Computed values

Q: What does HSE06 on r²SCAN+rVV10 geometries give for non-polar orthorhombic (Pbcn) Hf0.5Zr0.5O2 with Y on 6.25% of the cation sites and Ta on 6.25% of the cation sites (clamped to the polar phase's (001) plane at -2% biaxial strain, in its own lowest orientation, one quasi-random Hf14Zr14Y2Ta2O64 cell) (remark: not checked against measurements)?
A: The theoretical band-gap energy (counting any defect levels) is 5.8 eV.

Task: estimate the LAK on r²SCAN geometries result for CdTe (F-43m) with Li on 1.56% of the Cd sites (2.3×10²⁰ cm⁻³) (periodic array of neutral dopants, at the undoped r2SCAN+rVV10 lattice, no spin-orbit coupling) (remark: not checked against measurements).
Answer: E_VBM − EF (pristine host, rigid bands, equal hole concentration) 0.080 eV and rigid-band density of states at the Fermi level of the undoped host at the same hole concentration 4.3e+21 per eV per cm³